B3LYP-D4/C-PCM with no outer waters gives the aqueous [Zn(C4H4O6)(OH)(H2O)3]⁻ ion (distorted trigonal bipyramidal, singlet, ligand bound by 1 carboxyl O, protonated at alcohol O ×2; ligand, in any protonation state: L-tartrate) a highest harmonic frequency of 3834 cm-1.
r²SCAN+rVV10 gives the etch reaction InF3(s) + 3 HCl(g) → InCl3(g) + 3 HF(g) of InF3 bulk (R-3c) an overall energy of reaction per atom etched of 1.82 eV.
CCSD(T)//ωB97X-D3(BJ) predicts that the gas-phase dissociation CoO(OH)2 → CoO(OH) + OH (remark: not checked against measurements; some of this molecule's thresholds have a large triples correction) has a bond dissociation energy (BDE) at 0 K of 2.42 eV.
CCSD(T)//PBE0-D3(BJ) gives the gas-phase reaction SiBr4 + H2S → SiBr3(SH) + HBr (remark: not checked against measurements) a reaction enthalpy ΔH_r at T = 298 K of 25.7 kJ mol⁻¹.
detailed balance with unit sticking on rev-vdW-DF2 predicts that SiH2I2 adsorbed on Si-terminated ZrSi2(021) (axes c < a < b) (remark: this method missed its lab check on binding energies; some starts fell apart, so it may be short-lived) has a log10 of the thermal desorption rate constant k_des in s⁻¹ at 200 °C of 9.9, a log10 of the thermal desorption rate constant k_des in s⁻¹ at 300 °C of 11.0 and a log10 of the thermal desorption rate constant k_des in s⁻¹ at 400 °C of 11.8.
ωB97X-D3(BJ) predicts that gaseous CoHCl2⁻ (quartet, anion of: dichlorohydridocobalt) has a zero-point energy correction of 0.194 eV.
HSE06 on r²SCAN geometries predicts that an extra Al atom in amorphous LaAlO3 (Fermi level at mid-gap) (remark: not checked against measurements; a learned potential made the glass) has a most stable charge state of 3 e.
ωB97X-D3(BJ) predicts that gaseous GaH(NH2)2⁺ (doublet, cation of: diamidohydridogallium) has a Ga–H distance (center to ligand) of 1.520 Å, a shortest distance from the central gallium atom to a ligand nitrogen atom of 1.773 Å, a max. central atom-ligand distance d(Ga-N) of 2.030 Å, a narrowest H–Ga–N angle of 112 °, a maximum H–Ga–N valence angle of 145 ° and a N-Ga-N bond angle of 103 °.
HSE06 gives Si_N (inner site) in free-standing monolayer WSi2N4 (remark: the same atoms are lower as another defect; not checked against measurements) a formation energy when neutral (from diamond-structure Si and N2 gas) of 7.35 eV.
LAK on r²SCAN geometries gives an H atom (neighbours Ga at 1.65 Å (which has 3 O), Zn at 1.75 Å (3 O); nearest O at 2.69 and 2.75 Å; H at 2.27 Å) at an O vacancy holding two H (charge +1; as two H on metals; the missing O was bonded to 2 In, 1 Ga and 1 Zn; nearest metals Ga at 1.7 Å, Zn at 2.0 Å, In at 2.6 Å, In at 2.9 Å and Ga at 3.1 Å) in amorphous InGaZnO4 of low density (5.53 g/cm³) (remark: a learned potential made the glass; the structure isn't a minimum in HSE06; this form is never the stable one in HSE06) a N_s↑ − N_s↓ in the atom's PAW sphere of 0.010 electrons.
scalar-relativistic ωB97M-V predicts that an isolated pair of neutral He and Y atoms (lowest electronic state found, head-on collision, by centre-of-mass energy) (remark: not checked against measurements) has a turning-point distance for a collision energy of 1 eV of 1.827 Å, a turning-point distance for a collision energy of 3 eV of 1.524 Å, a turning-point distance for a collision energy of 10 eV of 1.220 Å, a turning-point distance for a collision energy of 30 eV of 0.933 Å, a turning-point distance for a collision energy of 100 eV of 0.645 Å and a turning-point distance for a collision energy of 300 eV of 0.4392 Å.
rev-vdW-DF2 gives NH3* → NH2* + H* on Mo(110) precovered with 1.7 (CH3)3CN/nm² (1.75 nm² of surface per periodic cell) (remark: this method missed its lab check on clean surfaces' barriers; the clean surface's cell may differ in width) a change in transition-state energy from the clean surface, with both energies relative to the gas of 0.01 eV.
DD-PBE0 on HSE06 geometries gives V_Ge–V_Ge in germanium (at the measured lattice, charge -1, spin 1/2, about Cs symmetry, nucleus: Ge with 4 Ge at 2.45 to 2.50 Å, 2.5 Å from the atom with the most spin, mean of 2 alike, the lower in isotropic coupling's size of 2 such) (remark: this charge is never the stable one; may be spin-contaminated) a net spin within the atom's Voronoi cell of 0.016 electrons.
r²SCAN-D4//ωB97X-D3(BJ) predicts that the Sn(SiH3)⁺ + SiH3 + 2e⁻ channel in electron ionization of gas-phase Sn(SiH3)2 (remark: not checked against measurements) has a 0 K thermochemical threshold energy of 9.35 eV.
r²SCAN on r²SCAN+rVV10 geometries gives an O atom (bonded to C, and to Hf of the surface; O-C 1.17 Å, O-surface Hf 2.49 Å; one of 2 alike) of intact adsorbed W(CO)6 on (-111)-oriented monoclinic HfO2 after surface hydroxylation (2.3 × 10¹⁴ terminal and 2.3 × 10¹⁴ bridging OH groups/cm²) (surface coverage 0.76 nm⁻²) (remark: a bond of the surface opens) a net Bader charge of the oxygen atom in the ground state of -1.24 e, a Bader charge on core-ionised O, counting the hole's positive charge of -0.76 e, a number of electrons gained by the adsorbate on core-hole formation from Bader analysis, which overestimates the charge transfer of 0.15 and a full span of initial-state O 1s XPS shifts within the set of like atoms (highest − lowest) of 0.11 eV.
ωB97M-V//ωB97X-D3(BJ) gives the gas-phase dissociation GeH(OMe) → Ge(OMe) + H (remark: not checked against measurements) a bond dissociation energy (BDE) at 0 K of 2.90 eV.
r²SCAN+rVV10 gives one H2 molecule in a-C:H with 36 at.% H (modeled as C96H54) (one cell's bottleneck site, center-to-nearest-atom distance 1.69 Å in the unperturbed glass, closest contact pair H/H at 1.77 Å, evaluated at the saddle point) (remark: the glass is a bond-switching model) a highest harmonic normal-mode frequency of the gas species with the glass network fixed of 4420 cm-1, a harmonic vibrational frequency of the guest's 2nd highest mode with the glass atoms frozen of 790 cm-1, a 3rd highest guest harmonic frequency in the frozen-host approximation of 610 cm-1, a 4th highest harmonic eigenfrequency of the guest with the glass immobilised of 460 cm-1 and a 5th highest harmonic eigenfrequency of the guest with the glass immobilised of 390 cm-1.
B2GP-PLYP-D3(BJ)//ωB97X-D3(BJ) gives the gas-phase dissociation GeHMeCl2 → GeHCl2 + CH3 (remark: not checked against measurements) a bond dissociation energy (BDE) at 0 K of 3.35 eV.
HSE06 on r²SCAN+rVV10 geometries predicts that Pca21-phase Hf0.5Zr0.5O2 doped with 6.25% La and 6.25% Sc (cation-site basis) and containing 3.12% compensating O vacancies (O-site basis) (fully relaxed Hf14Zr14La2Sc2O62 supercell, one special quasi-random structure) (remark: not checked against measurements; the polar phase is strongly distorted) has a calculated bandgap (counting any defect levels) of 5.4 eV.
r²SCAN ΔSCF on r²SCAN+rVV10 geometries predicts that an F atom (bonded to Si of the surface; F-surface Si 1.58 Å; one of 2 alike) of reacted NF3 (split into N (on Si) and 3 × F (on Si)) on bare Si(100), with buckled dimers (p(2×2)) (coverage 0.85 per nm²) (remark: not checked against measurements; other products may be lower) has a F 1s core-level shift with respect to N-bound F in gaseous NF3 of -3.50 eV, a F 1s initial-state shift vs. N-bound F in NF3(g) of -1.78 eV and a final-state relaxation contribution to the F 1s chemical shift from fluorine bonded to nitrogen in the free NF3 molecule of -1.72 eV.
harmonic transition-state theory on optB88-vdW//rev-vdW-DF2 predicts that the elementary step Al(C2H5)Cl* + * → AlCl* + C2H5* on Al-terminated RuAl(100) (remark: the same calculation in rev-vdW-DF2 missed its lab check on barriers) has a log10(k_f/s⁻¹) at 200 °C of 7.5, a log10(k_f/s⁻¹) at 300 °C of 8.4, a log10(k_f/s⁻¹) at 400 °C of 9.0 and a log10 of the reverse rate coefficient in s⁻¹ per surface site at 300 °C, for unit coverages of the reacting species of 10.0.
ωB97M-V//ωB97X-D3(BJ) gives the gas-phase ligand exchange Cu(iPr-amd) + BH3 → CuH + BH2N(C(CH3)(NCH(CH3)2))(CH(CH3)2) (iPr-amd: N,N'-diisopropylacetamidinate) an Eckart tunnelling factor κ at 100 °C for the highest TS of 1, an Eckart tunnelling factor κ at 200 °C for the highest TS of 1, an Eckart tunnelling factor κ at 300 °C for the highest TS of 1 and an Eckart tunnelling factor κ at 400 °C for the highest TS of 1.
HSE06 predicts that Rh_Pd in a penta-PdS2 single layer without substrate (remark: the carrier is lower when delocalised; such values missed their lab check) has a donor level (+1/0) above E_v of -0.41 eV, a donor level (+1/0) below E_c of 2.60 eV and an ε(+1/0) − E_vac of -6.62 eV.
HSE06 gives monoclinic ZrO2, space group P21/c, doped with antimony (6.25% of cation sites) and containing 1.56% compensating oxygen vacancies (fully relaxed Zr30Sb2O63 supercell, one special quasi-random structure) (remark: not checked against measurements) an average ion-clamped dielectric constant ε_∞ of 4.60.